Calculations on In7Au4Sb (Amm2) with DFT-r2SCAN (remark: doubtful) yield a mean density of states in a window of roughly ±0.4 eV centred on EF of 0.314 states/eV per atom. Calculations on Li13Sn5 (P-3m1) (at 3 GPa) with r2SCAN+D3(BJ)-ATM yield a mean density of states in a window of roughly ±0.4 eV centred on EF of 0.164 states/eV per atom. With DFT-PBE, we obtain for ordered Hf0.25Zr0.25Ti0.5Si2 (Cm) (biaxially strained by +2.4% in the (001) plane) a mean density of states in a window of roughly ±0.4 eV centred on EF of 0.310 states/eV per atom, an E(ε) − E(0) of 16.37 meV per atom and a direction-averaged in-plane stress σip (positive for tension) of 6.686 GPa. Calculations on ordered NbMoS0.5Se3.5 (P3m1) (biaxially strained by +1% in the (0001) plane) with optB88-vdW (remark: doubtful) yield a mean density of states in a window of roughly ±0.4 eV centred on EF of 0.383 states/eV per atom. Calculations on Sn4Cu3Au (Pmma) (biaxially strained by -1% in the (001) plane) with DFT-PBEsol yield a mean density of states in a window of roughly ±0.4 eV centred on EF of 0.333 states/eV per atom, an E(ε) − E(0) of 1.877 meV per atom and a direction-averaged in-plane stress σip (positive for tension) of -1.342 GPa. Calculations on Ni3Rh4Fe7 (Pm) (keeping the Fe7Co4Ni3 lattice) with DFT-PBEsol yield a mean density of states in a window of roughly ±0.4 eV centred on EF of 1.191 states/eV per atom, a spin polarization P close to the Fermi level of 13.89 % and a largest local spin magnetic moment μ_spin of 2.223 μ_B. With DFT-PBEsol, we obtain for ordered Sn0.25Si1.25Ge0.5C (P3m1) a mean density of states in a window of roughly ±0.4 eV centred on EF of 0.185 states/eV per atom. With DFT-r2SCAN, we obtain for B4Si (R-3m) a mean density of states in a window of roughly ±0.4 eV centred on EF of 0.060 states/eV per atom. Calculations on lautite (CuAsS) (Pnma) (+1% biaxial strain in the (010) plane, other dimensions held) with DFT-PBE yield a mean density of states in a window of roughly ±0.4 eV centred on EF of 0.102 states/eV per atom, an E(ε) − E(0) of 1.780 meV per atom and a direction-averaged in-plane stress σip (positive for tension) of 1.527 GPa. With DFT-PBEsol, we obtain for Fe2CoO4 (Fd-3m) (biaxially strained by -1% in the (001) plane) a mean density of states in a window of roughly ±0.4 eV centred on EF of 0.803 states/eV per atom, a spin polarization P close to the Fermi level of -92.01 %, a largest local spin magnetic moment μ_spin of 2.139 μ_B, an E(ε) − E(0) of 1.402 meV per atom and a direction-averaged in-plane stress σip (positive for tension) of -2.172 GPa. Calculations on TaNbO4 (Pmmm) (+1.2% uniaxial strain along [010]) with DFT-r2SCAN yield a mean density of states in a window of roughly ±0.4 eV centred on EF of 0.360 states/eV per atom and a uniaxial stress σ (positive in tension) of 5.774 GPa. With DFT-PBE, we obtain for Nb2CN (P4/mmm) (remark: doubtful) a mean density of states in a window of roughly ±0.4 eV centred on EF of 0.476 states/eV per atom. Calculations on RuIr3O8 (R-3) (+3% biaxial strain in the (11-20) plane, other dimensions held) with DFT-PBE (remark: doubtful) yield a mean density of states in a window of roughly ±0.4 eV centred on EF of 0.646 states/eV per atom. With r2SCAN+rVV10, we obtain for ZrHfAl4C5 (R3m) (biaxially strained by -2% in the (0001) plane) a mean density of states in a window of roughly ±0.4 eV centred on EF of 0.148 states/eV per atom. With optB88-vdW, we obtain for Pt3Ti2Se10 (P-3m1) (biaxially strained by +2.4% in the (0001) plane) (remark: doubtful) a mean density of states in a window of roughly ±0.4 eV centred on EF of 0.318 states/eV per atom. Calculations on Ta5Ti3C4 (P3m1) with DFT-PBE yield a mean density of states in a window of roughly ±0.4 eV centred on EF of 0.643 states/eV per atom. With DFT-PBE, we obtain for Al2Ta3Ti3C4 (P-3m1) a mean density of states in a window of roughly ±0.4 eV centred on EF of 0.324 states/eV per atom. With DFT-PBEsol, we obtain for Ni3Co2Si10 (R-3m) (biaxially strained by -1.6% in the (0001) plane) a mean density of states in a window of roughly ±0.4 eV centred on EF of 0.207 states/eV per atom, an E(ε) − E(0) of 7.494 meV per atom and a direction-averaged in-plane stress σip (positive for tension) of -6.099 GPa. With DFT-PBEsol, we obtain for W3Ta2Ge2Si8 (Fmm2) a mean density of states in a window of roughly ±0.4 eV centred on EF of 0.255 states/eV per atom. With DFT-PBEsol, we obtain for RuMoWO9 (P4mm) (biaxially strained by -1% in the (110) plane) (remark: doubtful) a mean density of states in a window of roughly ±0.4 eV centred on EF of 0.289 states/eV per atom. With DFT (LDA), we obtain for Ti3C2Ge (P63/mmc) (+1.6% biaxial strain in the (0001) plane) (remark: doubtful: the average over energy may be far from the value at the Fermi level itself, and can even change the other way) a mean density of states in a window of roughly ±0.4 eV centred on EF of 0.317 states/eV per atom. Calculations on Al8Mn4Sc (I4/mmm) (uniaxial [100] strain of +1.5%) with DFT-r2SCAN yield a mean density of states in a window of roughly ±0.4 eV centred on EF of 0.563 states/eV per atom. Calculations on filled skutterudite Fe4LaP12 with DFT-PBE (remark: doubtful) yield a mean density of states in a window of roughly ±0.4 eV centred on EF of 0.292 states/eV per atom. With vdW-DF-cx, we obtain for Ti6ZrN7 (C2/m) (biaxially strained by +0.8% in the (001) plane) a mean density of states in a window of roughly ±0.4 eV centred on EF of 0.425 states/eV per atom. With DFT (LDA), we obtain for ReMo3S8 (Imm2) (uniaxial [100] strain of -2.4%) a mean density of states in a window of roughly ±0.4 eV centred on EF of 0.214 states/eV per atom, an E(ε) − E(0) of 6.435 meV per atom and a uniaxial stress σ (positive in tension) of -5.488 GPa. Calculations on ordered Ta0.5Nb0.5N (P321) (uniaxial [1-100] strain of +0.75%) with DFT-PBEsol yield a mean density of states in a window of roughly ±0.4 eV centred on EF of 0.123 states/eV per atom, an E(ε) − E(0) of 0.795 meV per atom and a uniaxial stress σ (positive in tension) of 3.181 GPa. Calculations on TiMo2ReS8 (P-6m2) (+4.5% shear strain between [11-20] and [1-100]) with SCAN (remark: doubtful) yield a mean density of states in a window of roughly ±0.4 eV centred on EF of 0.255 states/eV per atom. Calculations on Al2NiO4 (Fd-3m) (uniaxial strain ∥ [110]: +1.5%, transverse dimensions constant) with DFT-PBEsol (remark: doubtful) yield a mean density of states in a window of roughly ±0.4 eV centred on EF of 0.417 states/eV per atom and a spin polarization P close to the Fermi level of -99.88 %. Calculations on Pb3Si3C4Ge2 (P3m1) (under 20 GPa pressure) with DFT-PBEsol yield a mean density of states in a window of roughly ±0.4 eV centred on EF of 0.171 states/eV per atom. Calculations on Ti2CN (P3m1) with DFT (LDA) yield a mean density of states in a window of roughly ±0.4 eV centred on EF of 0.310 states/eV per atom. Calculations on klockmannite CuSe (biaxially strained by -0.8% in the (0001) plane) with DFT-PBEsol yield a mean density of states in a window of roughly ±0.4 eV centred on EF of 0.312 states/eV per atom, an E(ε) − E(0) of 1.809 meV per atom and a direction-averaged in-plane stress σip (positive for tension) of -1.751 GPa. Calculations on ReMoO6 (P4/nmm) (-1.5% biaxial strain in the (001) plane) with DFT-PBE yield a mean density of states in a window of roughly ±0.4 eV centred on EF of 0.186 states/eV per atom, an E(ε) − E(0) of 8.874 meV per atom and a direction-averaged in-plane stress σip (positive for tension) of -7.073 GPa.